DFT results

According to DFT-PBEsol, tetragonal strontium calcium telluride (SrCaTe₆) (P4̄) has a cell volume per atom of 30.4 Å3/atom.

According to DFT-PBEsol, triclinic lanthanum lutetium tungsten oxide (LaLu₅WO₁₂) (P1) has a cell volume per atom of 13.1 Å3/atom.